Simulation summary

clean Si(001)-(2×1) with its surface layer replaced by Ge, reaction AsH3(g) → AsH2* + H* (dissociative adsorption) at the two atoms of one dimer (bare Ge and bare Ge), cell cross-section 2.36 nm² parallel to the surface; RPBE//r²SCAN+rVV10 (remark: r2SCAN+rVV10 missed its lab check on barriers); activation barrier from the adsorbed state 0.73 eV; ETS relative to separated reactants 0.50 eV; activation energy of the reverse reaction 1.54 eV
β-Si3N4(0001) with 6.0 NH2 and 6.0 NH per nm², etch step (*N)2(*NH)SnF + HF(g) + H2O(g) → (*N)2SnF2···*NH2 + H2O(g) (HF adding across the Sn-N back bond (to *NH), with H2O as the proton's relay; Sn in place of the reacting Si atom), 1.50 nm² cell; HSE06-D3(BJ)//r²SCAN+rVV10 with a ωB97M-V cluster correction (remark: r2SCAN+rVV10 missed its lab check on barriers; a lower path may exist); energy barrier from the adsorbed reactants to the transition state 1.15 eV; TS energy relative to isolated reactants -0.07 eV; reverse activation energy relative to the adsorbed products 1.50 eV
amorphous SiO2 with 4.1 OH per nm², reaction CHO2* + H2O → HCOOH + OH* at a full inhibitor layer of HCOOH (bound by HCOOH + OH* → CHO2* + H2O; 4.1 per nm²), 1.45 nm² cell; ωB97M-V//r²SCAN+rVV10 (remark: r2SCAN+rVV10 missed its lab check on layers' densities and losses; one patch of a glass that a learned potential made; the reference surface relaxed to a lower form; the slab has a lower form); Ea from the adsorbed state 0.37 eV; ETS relative to the separated reactants -0.17 eV; reaction energy to the adsorbed products, relative to the separated reactants -0.77 eV; ΔEr for non-interacting reactants going to non-interacting products -0.25 eV; energy cost of desorbing the volatile by-product 0.52 eV
clean Si(001)-(2×1) with a single subsurface P dopant atom just under the site, reaction SiH3CH3(g) → SiH2CH3* + H* (dissociative adsorption) at the two atoms of one dimer (bare Si and bare Si), cell cross-section 2.36 nm² parallel to the surface; RPBE//r²SCAN+rVV10 (remark: r2SCAN+rVV10 missed its lab check on barriers); activation barrier from the adsorbed state 0.32 eV; ETS relative to separated reactants 0.35 eV; activation energy of the reverse reaction 2.03 eV; maximum uphill energy along the reaction pathway, from any state to any later one 0.35 eV
monoclinic HfO2(-111) ALD starting surface with 2.3 terminal hydroxyls and 2.3 bridging hydroxyls (OH) per nm², reaction O-H* + Hf(OiPr)4 → O-Hf(OiPr)3* + iPrOH (first ligand exchange), cell cross-section 1.31 nm² parallel to the surface; rev-vdW-DF2//r²SCAN+rVV10 (remark: r2SCAN+rVV10 missed its lab check on barriers); activation barrier from the adsorbed state 0.58 eV; ETS relative to separated reactants -2.79 eV; reverse activation energy from the adsorbed products 0.04 eV; maximum uphill energy along the full pathway through desorption, from any state to any later one 0.70 eV
β-ZrF4(100) with one added ZrF4 unit, ligand transfer F* + SiHCl(CH3)2 → Cl* + SiHF(CH3)2, which hands Cl to the added Zr atom (originally bonded to 6 F), 1.54 nm² cell; r²SCAN+rVV10 (remark: this method missed its lab check on barriers; a lower path may exist); intrinsic activation energy (relative to the adsorbed reactant) 0.66 eV; transition state energy with respect to the separated reactants -0.03 eV; reverse activation energy from the adsorbed products 0.91 eV; effective activation energy Ea,eff (largest uphill climb from any state to a later one, desorption included) 0.82 eV
hydroxylated monoclinic-phase ZrO2 (-111), bridging OH site density 4.5 per nm², reaction O-H* + O-Zr(NEtMe)3* → (O)2Zr(NEtMe)2* + HNEtMe (later ligand exchange; following O-H* + Zr(NEtMe)4 → O-Zr(NEtMe)3* + HNEtMe; the grafted Zr is bonded to two O of the surface), cell cross-section 1.33 nm² parallel to the surface; r²SCAN+rVV10 (remark: this method missed its lab check on barriers); E_act 1.16 eV; reverse activation energy from the adsorbed products 0.55 eV
clean TiN (100) facet, reaction Ru(chd)(CO)3 → Ru(chd)(CO)2* + CO* (Ru(chd)(CO)3 = tricarbonyl(1,3-cyclohexadiene)ruthenium) at a full inhibitor layer of butanal (bound by butanal → C4H7O* + ½ H2; 5.6 per nm²), cell footprint 1.78 nm²; optB88-vdW//r²SCAN+rVV10 (remark: not checked against measurements; a structure isn't fully relaxed; from a constrained structure, not a true saddle; its electronic state is in doubt); Ea from the adsorbed state 5.41 eV
borophosphosilicate glass (BPSG) with 3 B and 2 P atoms per 14 Si atoms (Si28B6P4O75 cell), reaction P-O + H2 → P-H + H-O of one molecule with one P-O bond, at the bond giving the lowest saddle point located; PBE0-D3(BJ) on r²SCAN+rVV10 geometries (remark: barely checked against measurements; the glass is a bond-switching model; probably about 0.2 eV too low, to judge by coupled cluster on molecules; a higher saddle may lie on the way; the H passes by way of another atom); transition-state energy above the molecule's lowest state beside the bond 0.98 eV
a-Al2O3 slab with 7.2 surface OH per nm², reaction C6H6O3P* + H* → C6H6 + HO3P* at a full inhibitor layer of phenylphosphonic acid (bound by PhPO3H2 + OH* → PC6H6O3* + H2O; 3.6 per nm²), cell footprint 1.11 nm²; rev-vdW-DF2//r²SCAN+rVV10 (remark: r2SCAN+rVV10 missed its lab check on layers' densities and losses; a higher saddle may lie on the way; one patch of a glass that a learned potential made; the slab has a lower form); ΔE‡ 2.61 eV
clean Ge(100) p(2×2) with asymmetric dimers, etch step (*Ge)2(*GeBr)GeBr → (*Ge)2GeBr2 + *Ge (Br moving from its neighbour; once the site has reacted with 1 Br2), simulation cell with a 1.28 nm² cross-section parallel to the surface; RPBE//r²SCAN+rVV10 (remark: r2SCAN+rVV10 missed its lab check on barriers; other bonds change too; the saddle covers only part of the step; the saddle may be that of another motion); E_act 0.87 eV
Si(100)-(2×1), with one F on each dimer atom, etch step F2(g) → F (on a further Si) + F (on its neighbour Si and the site's own Ge), with the surface's Si-Ge (the named bond) parted (the first reaction of F2 near the Ge-Si back bond of (*Si)2(*SiF)GeF; Ge in place of the reacting Si atom), 1.18 nm² cell; rev-vdW-DF2//r²SCAN+rVV10 (remark: r2SCAN+rVV10 missed its lab check on barriers; another bond may react more easily); intrinsic activation energy (relative to the adsorbed reactant) 0.05 eV; transition state energy with respect to the separated reactants -0.08 eV; activation energy of the reverse reaction 5.29 eV; effective activation energy Ea,eff (largest uphill climb from any state to a later one) 0.05 eV